Fe8Al2Si (C2/m), (001) surface, 15.8 Å film by hybrid DFT (HSE06) => electronic density of states near the Fermi level (within about 0.2 eV) 0.287 states/eV per atom, spin polarisation in the vicinity of the Fermi level -10.04 %, maximum site-projected spin moment 3.111 μB